First-principles data

[MACE-MPA-0 (machine-learned potential)] CaGeTe2 (Pm, #6): lowest optical-branch frequency at the BZ center (negative for an imaginary mode) = 46.20 cm^-1
[SevenNet-l3i5 (machine-learned potential)] Cs2AgPBr6 (Fm-3m, #225): lowest optical-branch frequency at the BZ center (negative for an imaginary mode) = 31.24 cm^-1
[PET-OMat-S (machine-learned potential)] CuIrSiS4 (Imma, #74): lowest optical-branch frequency at the BZ center (negative for an imaginary mode) = 79.19 cm^-1, average lattice thermal conductivity at 300 K = 10.43 W m-1 K-1, average lattice thermal conductivity of the isotopically pure crystal at 300 K = 10.51 W m-1 K-1
[r²SCAN] InBSb2 (P-4m2, #115), +1% [100] uniaxial strain: lowest optical-branch frequency at the BZ center (negative for an imaginary mode) = 27.68 cm^-1